DFT results

AM05 gives Rh₆MgSiAs₃ (space group P6̄m2, no. 187) a density of states within about 0.4 eV of the Fermi level of 0.465 states/eV per atom.

r2SCAN meta-GGA gives InRuLa(101̄0) (space group P6̄2m, no. 189) (d_slab = 19.3 Å) a surface energy of 0.96 J/m2.

HSE06 hybrid DFT gives neutral C in an interstitial position in GaCu₃Pd₄ (space group I4/mmm, no. 139) (32-atom simulation cell, with respect to the elemental phases) (remark: doubtful: it includes the strain energy of another functional's geometry) a defect formation energy of 3.77 eV.

DFT (PBEsol) gives Cu substituting for Zn in ordered Cd₀.₅Zn₀.₅O (space group I4̄2d, no. 122) (1 out of 8) a substitution energy of 2.56 eV.

HSE06 hybrid DFT predicts that Bi₂AuSr(100) (space group P4/nmm, no. 129) (d_slab = 7.1 Å) has a density of states within about 0.2 eV of the Fermi level of 0.657 states/eV per atom.

r2SCAN meta-GGA predicts that Sb substituting for Sn (site 3 of 5) in Si₆GeSn₅ (space group Cm, no. 8) (1 out of 15) has a density of states within about 0.4 eV of the Fermi level of 0.148 states/eV per atom.

HSE12s gives GaZn₂Rh(0001) (space group P6₃/mmc, no. 194) (d_slab = 4.0 Å) (remark: doubtful) a density of states within about 0.2 eV of the Fermi level of 0.471 states/eV per atom.

DFT (PBEsol) predicts that MgHN(110) (space group Ama2, no. 40) (d_slab = 8.8 Å) has a calculated smallest direct gap of 2.208 eV.

DFT (PBEsol) predicts that Pd₁₂ScLa₃ (space group P4/mmm, no. 123) has a density of states within about 0.4 eV of the Fermi level of 0.448 states/eV per atom.

HSE06 hybrid DFT gives N substituting for S (site 5 of 8) in ordered Mg₀.₃₇₅Zn₀.₆₂₅S (space group P3m1, no. 156) (1 out of 24) (remark: doubtful: it includes the strain energy of another functional's geometry) a substitution energy of 4.13 eV.

r2SCAN-L predicts that neutral antisite La on the Mg sublattice (next to 4 Ca and 4 La) in LaMg₄Ca₃ (space group P4/mmm, no. 123) (32-atom supercell) has a density of states within about 0.4 eV of the Fermi level of 0.943 states/eV per atom.

TASK gives As substituting for Al in AlV₃ (space group Pm3̄n, no. 223) (doped with 25% arsenic) a density of states within about 0.4 eV of the Fermi level of 1.033 states/eV per atom, a spin polarisation near the Fermi level of -24.85 %, a net spin moment of the cell of 5.801 μB and a largest spin moment on one atom of 0.409 μB.

HSE06 hybrid DFT predicts that a neutral In-site vacancy in InKH (space group R3̄m, no. 166) (24-atom supercell) has a calculated widest gap near the Fermi level of 0.389 eV and a calculated gap between filled and empty levels of 0.000 eV.

PET-OMAD-S (machine-learned potential) predicts that a neutral Ag-on-Mg antisite in MgPd2Ag (space group P4/mmm) (32-atom cell, from the pure elements) has a defect formation energy of 1.70 eV.

WC predicts that the (100) surface of BaPdP (space group I41md) (4.4 Å film) has a work function of 1.31 eV.

r2SCAN meta-GGA gives W2BC2 (space group Imm2) a density of 14.26 g/cm³, a mean distance to the nearest neighbour of 1.882 Å, a lattice constant a of 2.844 Å, a lattice constant b of 3.282 Å, a lattice constant c of 10.05 Å and a mean distance from B to its nearest neighbour of 1.635 Å.